We ran PBEsol ΔSCF on r2SCAN+rVV10 geometries on a Si atom (in a molecule with no bond to the surface; bonded to 2 H and 2 N) of intact adsorbed SiH2(NEt2)2 on β-Si3N4(0001) slab terminated by 6.0 NH2 and 6.0 NH per square nanometer of surface (coverage 0.67 per nm²) (remark: its lab check passed, but had no case like this) and found that its core-level Si 2p3/2 binding energy (from the vacuum level of the adsorbate-free surface, calibrated to one measured line) is 105.34 eV and its core-level Si 2p3/2 binding-energy shift (relative to the substrate's own line) is 0.79 eV. We ran HSE06 ΔSCF on r2SCAN+rVV10 geometries on a surface Si atom (bonded to 3 Ge, and to Cl of the adsorbate; 0.5 Å below the adsorbate-free surface's top heavy atom) beside reacted SiH2Cl2 (split into ClH2Si (on Ge) and Cl (on Si)) on buckled-dimer Si0.5Ge0.5(100)p(2×2) surface without adsorbates (coverage 0.82 per nm²) (remark: its lab check passed, but had no case like this; one random arrangement of the alloy; other products may be lower) and found that its core-level Si 2p3/2 binding energy (from the vacuum level of the adsorbate-free surface, calibrated to one measured line) is 105.07 eV and its core-level Si 2p3/2 binding-energy shift (relative to the substrate's own line) is 0.84 eV. We ran r2SCAN ΔSCF on r2SCAN+rVV10 geometries on a Si atom (in C3H9Si; bonded to 3 C, and to O of the surface) of the adsorbed product of the step SiMe3(NMe2) → SiMe3* + NMe2* on siloxane-terminated α-quartz SiO2(0001) surface (coverage 0.70 per nm²) (remark: its lab check passed, but had no case like this; the product may have lower forms) and found that its core-level Si 2p3/2 binding energy (from the vacuum level of the adsorbate-free surface, calibrated to one measured line) is 106.47 eV, its core-level Si 2p3/2 binding-energy shift (relative to the substrate's own line) is -2.52 eV, its initial-state part of the Si 2p3/2 shift (relative to the substrate's own line) is -2.28 eV and its final-state (screening) part of the Si 2p3/2 shift (relative to the substrate's own line) is -0.24 eV. When a Si atom (bonded to 3 Cl and Si, and to N of the surface) of intact adsorbed Si2Cl6 on NH2/H-terminated Si(100)-(2×1) (one of each per dimer, all NH2 on the same side of the dimer row) (coverage 0.85 per nm²) is calculated with r2SCAN ΔSCF on r2SCAN+rVV10 geometries (remark: its lab check passed, but had no case like this), the core-level Si 2p3/2 binding energy (from the vacuum level of the adsorbate-free surface, calibrated to one measured line) is 106.72 eV, the core-level Si 2p3/2 binding-energy shift (relative to the substrate's own line) is 3.47 eV, the initial-state part of the Si 2p3/2 shift (relative to the substrate's own line) is 2.40 eV and the final-state (screening) part of the Si 2p3/2 shift (relative to the substrate's own line) is 1.07 eV.